monoclinic Ga2STe2 (space group C2/m) | r2SCAN+D3(BJ) | computed band gap: 1.13 eV
LiMgPtBi (space group F-43m) | DFT-r2SCAN | elastic constant C44: 33.41 GPa | Poisson's ratio (Hill average): 0.385 | longitudinal speed of sound in a polycrystal: 3.343 km/s | transverse speed of sound in a polycrystal: 1.448 km/s | elastic Debye temperature: 184.7 K